Crystal & System & Method & Remark & ΔE$_{B}$(Ga 1s, initial state) with respect to the pristine-film Ga average [eV] & Ga 1s binding energy shift in the initial-state approximation, relative to the same atom without the defect [eV] \\
\hline
amorphous InGaZnO4 of low density (4.75 g/cm³) & Ga atom (bonded to 4 O; 3.46 Å from the defect) at interstitial H (charge -1; as H on metal; nearest metals Zn at 1.7 Å, In at 1.8 Å, Zn at 2.9 Å, In at 3.2 Å and Ga at 3.3 Å) & r2SCAN meta-GGA & not checked against measurements; a learned potential made the glass; usually not the lowest form at this charge; without the cell's charged background, about 0.2 eV higher per unit of positive charge; with the core hole its sign may differ & 0.06 & -0.17 \\